With DFT (PBE), we obtain for TiTaCoAl (space group Pmmm) (+1.12% shear strain between [001] and [100]) a mean distance to the nearest neighbour of 2.689 Å, a shortest distance from Ti to its first shell of neighbours of 2.689 Å and a longest distance from Ti to its first shell of neighbours of 2.876 Å. Calculations on ilmenite-type MnNiO3 (space group R-3) (+3% uniaxial strain along [1-100]) with PET-OMat-S (machine-learned potential) (remark: not the ground state) yield an energy relative to the unstrained cell of 6.421 meV/atom and a uniaxial stress, positive in tension of 7.003 GPa.